Computed values

formula; system; method; μ [D]
gaseous Ir(OAc)3; name: tris(acetato)iridium; ωB97M-V without VV10//ωB97X-D3(BJ); 0.14